Calculated properties

Crystal  Symmetry  Theory  Computed VBM–CBM gap [eV]
tetragonal Cd1 Cs2 O4 Zr1  I$\bar{4}$  HSE06  4.5